{"formula": "rhombohedral Bi2Te3", "sg": "R-3m", "case": "interstitial Al", "xc": "DD-RSH-CAM", "d_NN(Al–Te) at q = +3 [Å]": 2.58, "d_NN(Al–Te) at q = +1 [Å]": 2.66}
{"formula": "2H-molybdenum(IV) telluride", "case": "Al interstitial defect", "xc": "r2SCAN+rVV10", "d_NN(Al–Te) at q = +1 [Å]": 2.77}